Calculated properties

Compound	Space group	Functional	Average high-frequency dielectric constant	Orientationally averaged refractive index in the long-wavelength limit
monoclinic Ca4SOF4	#12	r²SCAN+D3(BJ)-ATM	2.966	1.722